DFT results

r2SCAN+rVV10, averaged at 300 K gives SnTl4S3 (I4cm, tetragonal) a mean hole mass of 0.38 mₑ.

DFT (PBEsol) gives BaPtSb (P-6m2) a ratio of the highest to the lowest resistivity by direction of 10.11, a phonon-limited resistivity at 300 K along the best direction of 38.20 μΩ cm and a resistivity at 300 K of a square wire 8 nm wide of 49.6 μΩ cm.

phonons alone in r2SCAN, at 300 K gives Pd2LaSiP (I4mm, tetragonal) a mean free path of electrons at 300 K in r2SCAN of 7.0 nm.

DFT (r2SCAN) gives AgHgPb4 (I422) an energy of formation of 0.03 eV per atom.

r2SCAN+U gives FeSbF6 (R-3, rhombohedral) a density of 4.04 g/cm³ and an energy above competing phases of 97 meV/atom.

r2SCAN, averaged at 300 K gives Al2Rb2Sb2O7 (P-3m1, trigonal) a mean hole mass of 5.06 mₑ.

DFT (PBEsol) gives Ir2SrSi2 (I4/mmm, tetragonal) a resistivity at 300 K of a square wire 8 nm wide of 25.4 μΩ cm.

hybrid DFT (HSE06) gives SnKAsS (P3m1, trigonal) a calculated least direct gap of 0.83 eV.

vdW-DF3-opt2 gives OsTh2C2 (I4/mmm, tetragonal) a net moment of 0.00 μB per atom.

r2SCAN+rVV10 gives Re2Y2I (R-3m, rhombohedral) a density of 8.61 g/cm³, an energy above competing phases of 43 meV/atom, a cohesive energy of 5.76 eV/atom and a states at Fermi level of 0.33 per eV per atom.

hybrid DFT (HSE06) gives tetragonal yttrium phosphate an electronic permittivity of 3.01, a lowest optical vibration at Γ of 125 cm⁻¹ and a highest vibration at Γ, with the longitudinal shift of 1202 cm⁻¹.

an optimally tuned hybrid (PBE-based) gives KBiC2O6 (C2/c, monoclinic) a tuned share of exact exchange at short range of 31.7 % and a spread of the Wannier function that it's tuned on of 1.83 Å².

DFT (LDA) gives YOsGe3 (I4mm) a density of 8.96 g/cm³ and a states at Fermi level of 0.35 per eV per atom.

DFT (r2SCAN) predicts that W2B7 (P6_3/mmc, hexagonal) has a calculated band gap of 0.00 eV.

DFT (r2SCAN) predicts that SrAg2O2 (I41/amd) has a volume of 16.7 Å³ per atom.

hybrid DFT (HSE06) predicts that ThCaSbAs (R3m, rhombohedral) has a calculated least direct gap of 1.06 eV, a density of 6.49 g/cm³ and an energy above competing phases of 13 meV/atom.

DFT (PBEsol) gives Ti2CP (P6_3/mmc, hexagonal) a density of 4.71 g/cm³ and a states at Fermi level of 0.66 per eV per atom.

r2SCAN+rVV10 gives Na3Cs3As2 (R-3m, rhombohedral) a volume of 39.6 Å³ per atom.

DFT (r2SCAN) predicts that AcBiTe (I4/mmm) has a share of sunlight that a flat surface absorbs of 52 %, a transmittance of daylight through a film 200 nm thick of 4 % and a ratio of the second-greatest to the greatest of the three principal plasma energies of 1.

r2SCAN+rVV10 predicts that sodium peroxide (P6_3/mmc, hexagonal) has a density of 2.70 g/cm³, an energy above competing phases of 15 meV/atom and a cohesive energy of 3.21 eV/atom. Experimentally, Na2O2 (hexagonal, P-62m) has a density of 2.6 g/cm³.

DFT (r2SCAN) predicts that SnIn3 (Pm-3m, cubic) has a volume of 26.5 Å³ per atom.

DFT (r2SCAN) predicts that Ca2NH (R-3m) has an energy of formation of -0.95 eV per atom.

DFT (PBEsol) gives CoPdAs (P4/nmm) a resistivity at 300 K of a square wire 8 nm wide of 57.3 μΩ cm.

r2SCAN+rVV10 predicts that TaB2PO8 (R3, rhombohedral) has a density of 3.28 g/cm³, an energy above competing phases of 191 meV/atom and a cohesive energy of 6.50 eV/atom.

PBEsol, harmonic gives Cu2SrAs2 (I4/mmm, tetragonal) a lowest optical phonon at Γ (negative if imaginary) by PBEsol of -46 cm⁻¹, a highest phonon at Γ without the LO shift by PBEsol of 197 cm⁻¹, a lowest phonon among the waves that double the cell (negative if imaginary) by PBEsol of -26 cm⁻¹, a most imaginary phonon (negative, or 0 if there is none) by PBEsol of -46 cm⁻¹ and a top of the phonon spectrum by PBEsol of 205 cm⁻¹.

DFT (r2SCAN) predicts that half-Heusler BiPdLu has a net moment of 0.00 μB per atom.

isotropic Eliashberg theory in r2SCAN predicts that Sn3Sr (P4mm, tetragonal) has a superconducting temperature by isotropic Eliashberg theory in r2SCAN of 2.2 K.

r2SCAN+rVV10 gives Li2BC (R-3m, rhombohedral) a least plasma energy over polarisations of 0.84 eV, a share of sunlight that a flat surface absorbs of 44 %, a plasmonic quality −ε1/ε2 at 633 nm of 1.56 and a reflectance at 633 nm of 77 %.

DFT (r2SCAN) predicts that ZnF2 (I4/m) (temperature: 300) has a lattice thermal conductivity in its best direction at 300 K by the Boltzmann equation in r2SCAN of 7.79 W/(m K), a lattice thermal conductivity in r2SCAN at 300 K in the worst direction of 2.92 W/(m K), a ratio of the lattice thermal conductivity in r2SCAN at 300 K in the best direction to that in the worst of 2.7, a mean lattice thermal conductivity with one isotope of each element at 300 K by the Boltzmann equation in r2SCAN of 4.57 W/(m K), a mean width of the phonons, as a share of their frequency, at 300 K by the Boltzmann equation in r2SCAN of 3.8 % and a free path beyond which half of the heat is carried at 300 K by the Boltzmann equation in r2SCAN of 26.0 nm.

r2SCAN+rVV10 predicts that IrBrCl2 (C2/m, monoclinic) has a static permittivity of 5.4.

DFT (r2SCAN) gives HgBaLi12 (Fm-3c, cubic) a density of 2.08 g/cm³ and a cohesive energy of 1.61 eV/atom.

DFT (LDA) predicts that IrSnAs (Pmn21) has a density of 11.44 g/cm³ and a states at Fermi level of 0.14 per eV per atom.